Formula & Case & Functional & Remark & Change in conduction band offset at the top electrode relative to the stoichiometric interface [eV] \\
\hline
a shorted capacitor of polar (Pca21) Hf0.5Zr0.5O2 (001) between W(110) electrodes & 8 cation planes thick, ordered alloy, bcc W strained to fit the film, abrupt single-domain model, polarization counted from cubic fluorite, with Ti in place of all the outermost cations at its top interface, polarized away from the top interface & LDA on r2SCAN+rVV10 geometries & not checked against measurements & 0.26 \\